First-principles data

Crystal & Space group & Case & Functional & Remark & Monochromatic cell efficiency η at 405 nm [%] & Open-circuit photovoltage under laser excitation at 405 nm [V] & Zero-bias spectral responsivity (SR) at a laser wavelength of 405 nm [mA/W] & FF (laser, λ = 405 nm) [%] \\
\hline
Pb2TlO2I & P21/m & light: 405, lifetime: 1, gap: HSE06, bands: semilocal & a photovoltaic cell's simulation (drift-diffusion, with HSE06's gap and AMSET on r²SCAN's bands) & - & 43.3 & 2.10 & 263 & 78 \\
ordered ZnSe0.5S0.5 & Pca21 & light: 405, lifetime: 1, gap: HSE06, bands: semilocal, shift: -0.2 & a photovoltaic cell's simulation (drift-diffusion from r²SCAN+rVV10 and HSE06, with an input set by hand) & with an input set by hand & 63.6 & 2.25 & 317 & 89 \\
CaCu2O2 (calcium copper oxide) & I41/amd & light: 405, lifetime: 1, gap: HSE06, bands: semilocal & a photovoltaic cell's simulation (drift-diffusion, with HSE06's gap and AMSET on r²SCAN's bands) & - & 62.5 & 2.26 & 322 & 86 \\